DFT results

Sn3Hf2S9Se [Cm], atomically thin sheet, 2L by HSEsol => valence band maximum below the vacuum level 6.90 eV
CsLaPbF6 [P3], neutral La interstitial, 27-atom cell, from the pure elements by r²SCAN => ΔE_f -0.76 eV
RhCs3F6 [R-3], neutral missing Cs atom (site 1 of 2), relative to the pure elements, supercell of 30 atoms by PBEsol => ΔE_f 3.20 eV
TiAl (titanium monoaluminide) [P3m1], Ta on the Ti site (site 1 of 5), on 1 of 20 sublattice sites by HSE12s => density of states within about 0.4 eV of the Fermi energy 0.661 states/eV per atom
ZnS (zinc monosulfide) [P3m1], Ca on the Zn site (site 1 of 8), on 1 of 24 sublattice sites by PBEsol => calculated largest energy gap near the Fermi level 2.108 eV, calculated E_LUMO − E_HOMO 2.108 eV; vs measured: undoped ZnS (sphalerite, F-43m): band gap = 3.6 eV
Ca2KO6I [R3], neutral Ca antisite on the I site, cell size N_atoms = 40 by DD-r2SCANH (remark: doubtful) => calculated largest energy gap near the Fermi level 2.528 eV
Au2EuGe2 (100) surface [I4/mmm], 6.6 Å thick film by r²SCAN (remark: doubtful: it includes the strain energy of another functional's geometry) => surface energy γ 0.92 J m-2
PbCs2Cl2At2 (100) surface [I4/mmm], 5.7 Å thick film by HSE06 => valence band maximum below the vacuum level 5.83 eV
LiNaPo [P4/nmm], Sb on the Po site, on 1 of 8 sublattice sites by AM05 (remark: doubtful) => total magnetic moment per cell 0.333 μB, maximum site-projected spin moment 0.078 μB
Na2SiTeO6 [R3], Ta substituting for Te, 1 in 4 by DD-r2SCANH => calculated largest energy gap near the Fermi level 4.917 eV, calculated E_LUMO − E_HOMO 2.122 eV, total magnetic moment per cell 1 μB, maximum site-projected spin moment 0.173 μB
Zn2MgSSe2 (100) surface [I-4m2], 6.0 Å thick film by r²SCAN => surface energy γ 0.52 J m-2
Al3Ru6TaTi2 [P-3m1], neutral Ti antisite on the Al site (site 1 of 2), cell size N_atoms = 36 by r²SCAN => mean outward relaxation of the nearest neighbours around the defect -0.015 Å, max. displacement of host atoms 0.049 Å
MoWS2Te2 [R3m], Sb on the Mo site, on 1 of 4 sublattice sites by r2SCAN+rVV10 => ΔE_sub 4.08 eV
CuAl5 [P4/mmm], (101) surface, 13.6 Å film by vdW-DF3-opt2 (remark: doubtful) => density of states within about 0.2 eV of the Fermi energy 0.341 states/eV per atom
Sc3Te4 (001) surface [C2/m], 6.3 Å thick film by r2SCAN+D3(BJ)-ATM => density of states within about 0.2 eV of the Fermi energy 0.542 states/eV per atom
Cu2AgAu [Pmmm], neutral Ag antisite on the Cu site, cell size N_atoms = 32 by r²SCAN => density of states within about 0.4 eV of the Fermi energy 0.259 states/eV per atom
LaScGa2 [Fm-3m], (110) surface, 10.0 Å film by PBEsol => surface energy γ 1.08 J m-2
GeCr2VSe6 [R3], neutral V vacancy, 40-atom cell by PBEsol+DMFT => maximum long-time d-shell magnetic moment in the paramagnetic phase 3.285 μB, max. d-shell μ_inst 3.506 μB
ordered Co2Si0.75Ge0.25 [Pm] by HSE06 => calculated E_gap 0.00 eV
ZnCd2Mg2S5 (100) surface [Imm2], 4.0 Å thick film by r2SCAN+D3(BJ)-ATM => surface energy γ 0.57 J m-2
CoTl2MgF6 [Fm-3m] by r²SCAN => a 8.198 Å
CuPd8 (110) surface [I4/mmm], 11.5 Å thick film by PET-OMat-S (machine-learned potential) => surface energy γ 1.45 J m-2
Co5FeGe3 [P6_3/mcm], neutral Ge antisite on the Fe site, cell size N_atoms = 36 by r²SCAN => mean outward relaxation of the nearest neighbours around the defect 0.009 Å, max. displacement of host atoms 0.120 Å
PdTl2F6 [P-3m1] by HSE06 (remark: doubtful: two programs disagree under PBEsol) => lattice constant c 4.988 Å
Cd4SnS3Te2 [R3m] by PBEsol => atomic volume 23.2 A^3/atom
Ta2Co2Al [P4/mbm], Ge substituting for Al, 1 in 6 by TASK => density of states within about 0.4 eV of the Fermi energy 0.520 states/eV per atom
Fe2CoAl [F-43m] by optB88-vdW => calculated E_gap 0.00 eV
ZnMg4Sr [Pmma] by r2SCAN+rVV10+SOC => density of states within about 0.4 eV of the Fermi energy 0.445 states/eV per atom
MnIr3 [Pm-3m] by WC => density of states within about 0.2 eV of the Fermi energy 0.949 states/eV per atom, ⟨v_F⟩ 4.216 10⁵ m/s, spin polarization ratio near the Fermi energy 49.20 %, maximum site-projected spin moment 2.451 μB
Ti4In2C [I41/amd], (001) surface, 6.4 Å film by r²SCAN => density of states within about 0.2 eV of the Fermi energy 0.885 states/eV per atom
PtK2H4 (100) surface [P4_2/mnm], 5.6 Å thick film by HISS => calculated minimum direct energy gap 4.597 eV
Mg3Y3RhPd2 [P31m], neutral B interstitial, 27-atom cell, from the pure elements by MACE-MPA-0 (machine-learned potential) => ΔE_f 0.92 eV